{"formula": "Ga2AsBi", "sg": "R3m", "case": "neutral gallium vacancy defect (VGa) (next to 1 As and 3 Bi), 28-atom cell", "xc": "DFT (LDA)", "density of states within about 0.4 eV of the Fermi level [states/eV per atom]": 0.222}